DFT results

crystal  space group  system  functional  remark  result
CsKPdH2  I4mm, no. 107  -  DFT (r2SCAN)  -  hole effective mass m_h* harmonically averaged over directions 1.758 m₀
SrYLuF8  C2, no. 5  -  DFT-PBEsol  doubtful  hole effective mass m_h* harmonically averaged over directions 4.498 m₀
ordered W0.5Mo0.5S2  Pc, no. 7  two-dimensional crystal, 2 monolayers  rev-vdW-DF2  -  hole effective mass m_h* harmonically averaged over directions 1.071 m₀
Zn2SnSe4  P-42m, no. 111  -  SOGGA11  -  hole effective mass m_h* harmonically averaged over directions 0.613 m₀; median optical excitation energy 5.114 eV